DFT results

Q: What does BSE on r2SCAN give for Sr3Nb2O8 [R-3]?
A: The linear dichroism at the O 1s absorption edge is 1.10 Mb and the redshift of the first oxygen K-edge peak from the conduction band onset by the Bethe-Salpeter equation is 2.4 eV.

Task: estimate the AMSET without the carriers' screening of phonons (r2SCAN's bands fitted to HSE06's, with spin-orbit coupling) result for MgZn2Se3 [Cc].
Answer: polar optical phonon (POP) fraction of intrinsic electron scattering at 600 K 97 %, ratio of the maximum n-type power factor along the best axis to the worst-axis power factor at the same carrier concentration (AMSET, 600 K) 1.0, maximum n-type power factor along the best axis at 600 K (AMSET) 3.9 μW/(cm K²), electron conductivity σn at 600 K (10¹⁹ electrons/cm³, AMSET) 125 S/cm and electron mobility at n = 10¹⁹ cm⁻³ and 600 K (AMSET) 78 cm² V⁻¹ s⁻¹